Within r2SCAN+rVV10, a surface Zn atom (bonded to 2 O and 2 F, and to F of the adsorbate; 2.7 Å below the adsorbate-free surface's top heavy atom) beside reacted XeF2 (split into FXe (on O) and F (on Zn)) on fluorinated ZnO(10-10) (wurtzite) with F at 11.9 per nm² (adsorbed at an areal density of 0.75/nm²) (remark: the surface is metastable, as it has a lower form; other products may be lower) is found to have a min. Zn-O bond distance of 1.95 angstrom, a Zn-O bond length (max) of 1.96 angstrom, a min. Zn-F bond distance of 2.00 angstrom, a Zn-F bond length (max) of 2.12 angstrom and a length of the Zn-F bond to the adsorbed species of 2.08 angstrom.